First-principles data

compound, system, method, remark, energy of co-adsorption of both molecules prior to reaction (exothermic negative) [eV]
α-cristobalite SiO2(101) surface with 4.9 single silanols/nm², "etch step (*O)3Sn(OH) + HF(g) + H2O(g) → (*O)3SnF + H2O(g) + H2O(g) (HF replacing OH, with H2O as the proton's relay; Sn in place of the reacting Si atom), A_cell = 1.63 nm²", HSE06-D3(BJ)//r²SCAN+rVV10 with a ωB97M-V cluster correction, "not checked against measurements; a lower adsorbed state, with the proton already passed, may exist", -1.53